Computed values

## CdZnTe<sub>2</sub> (P3m1)
PET-OMAD-S (machine-learned potential) results
V/N: 31.1 Å3/atom

## CaC2-type LaC<sub>2</sub>
DFT-PBEsol results
remark: without LO-TO splitting
ω<sub>max</sub>(Γ): 1656 cm⁻¹

## CaAl2Si2-type BaMg<sub>2</sub>As<sub>2</sub>
DFT (LDA) results
G<sub>Hill</sub>: 37.03 GPa
Young's modulus E in the Hill approximation: 89.96 GPa
C<sub>11</sub>: 98.57 GPa
C<sub>12</sub>: 29.21 GPa
C<sub>13</sub>: 29.88 GPa

## zinc blende CdTe (F-43m), +2% (001) biaxial strain
Stillinger-Weber (force field) results
strain energy: 3.871 meV/atom
average in-plane stress (tensile positive): 0.884 GPa